Computed values

formula, method, conduction-band offset (InP0.75As0.25 minus Al0.375In0.625As) [eV], valence-band offset (Al0.375In0.625As minus InP0.75As0.25) [eV], computed Eg(In0.625Al0.375As) [eV], computed Eg(InAs0.25P0.75) [eV]
Al0.375In0.625As–InP0.75As0.25 heterointerface on Al0.375In0.625As(001), HSE06+SOC, -0.161, 0.111, 1.133, 1.083